crystal & system & functional & remark & result \\
\hline
N2O adsorbed on Mo(110) with a precoverage of 2.9 (CH3)3CN nm⁻² & slab area 1.75 × 10⁻¹⁴ cm² per cell & r2SCAN+rVV10//rev-vdW-DF2 & the same calculation in rev-vdW-DF2 missed its lab check on clean surfaces; an adsorbed state may be short-lived; it may split as it lands & E_ads (negative if bound) -2.61 eV \\
W(NtBu)2(NMe2)2 adsorbed on bare wurtzite ZnO(10-10) & coverage 0.54 per nm², intact & rev-vdW-DF2//r2SCAN+rVV10 & not checked against measurements & adsorption energy E_ads (negative = exothermic) -2.79 eV \\
ScCp2Cl adsorbed on Al/Sc-terminated Al3Sc(111) precovered with 15.3 Al per nm² & slab area 2.03 × 10⁻¹⁴ cm² per cell & RPBE//rev-vdW-DF2 & the same calculation in rev-vdW-DF2 missed its lab check on clean surfaces; the surface itself rearranges; the layer rearranges into a higher form than its reference, and a lower one may exist & E_ads (negative if bound) -0.49 eV \\
Si2H6* on Co/Si-terminated CoSi(100) with 1.9 EtCp/nm² & slab area 1.56 × 10⁻¹⁴ cm² per cell & RPBE//rev-vdW-DF2 & the same calculation in rev-vdW-DF2 missed its lab check on clean surfaces; it may split as it lands & E_ads (negative if bound) -1.16 eV \\
Zn(C2H5)2 adsorbed on the Ir(111) surface with 3.1 preadsorbed acetylacetonate ligands per nm² & 1.61 nm² cell, acac: acetylacetonate & r2SCAN+rVV10//rev-vdW-DF2 & the same calculation in rev-vdW-DF2 missed its lab check on clean surfaces; it may split as it lands; the layer has a lower arrangement that the search missed; the search may have missed a lower arrangement of the layer & E_ads (negative if bound) -0.54 eV \\
pyridine adsorbed on GaN(0001), with H on three in four of the top Ga atoms & coverage 0.95 per nm², intact & ωB97M-V//r2SCAN+rVV10 & not checked against measurements; the slab has an unscreened polarization field; at best metastable, as a reacted form is lower in r2SCAN+rVV10; a bond of the surface opens & adsorption energy E_ads (negative = exothermic) -1.75 eV \\
B2H6 on hydroxyl-covered β-Ga2O3(010), terminal OH density 5.8 nm⁻², bridging OH density 5.8 nm⁻² & molecular adsorption, coverage 0.73 nm⁻² & r2SCAN+rVV10 & not checked against measurements & adsorption energy E_ads (negative = exothermic) -0.44 eV \\
chd adsorbed on Ru(0001) precovered with 2.5 acac per nm² & 1.59 nm² cell, acac: acetylacetonate, chd: 1,3-cyclohexadiene & rev-vdW-DF2 & this method missed its lab check on clean surfaces & E_ads (negative if bound) -1.36 eV \\
atomic I adsorbed on Si-terminated MnP-type RhSi(011) (axes b < a < c) precovered with 8.8 I per nm² & slab area 1.58 × 10⁻¹⁴ cm² per cell & rev-vdW-DF2 & this method missed its lab check on clean surfaces; the layer rearranges into a higher form than its reference, and a lower one may exist & E_ads (negative if bound) -1.19 eV; ΔE_ads relative to the clean surface (positive = weaker adsorption) 1.38 eV \\
MeOH adsorbed on fluorinated MgO(111), with 13.1 bridging F per nm² & coverage 1.09 per nm², intact & ωB97M-V//r2SCAN+rVV10 & not checked against measurements & adsorption energy E_ads (negative = exothermic) -0.21 eV \\
O2 on clean monoclinic WO3(001) & molecular adsorption, coverage 0.92 nm⁻² & HSE06-D3//r2SCAN+rVV10 & not checked against measurements & adsorption energy E_ads (negative = exothermic) -0.19 eV \\
adsorbed C2H4 on Al-terminated NiAl(100) & - & rev-vdW-DF2 & this method missed its lab check & E_ads (negative if bound) -1.80 eV; formation energy ΔE_f with respect to gaseous CH4 and H2 0.55 eV \\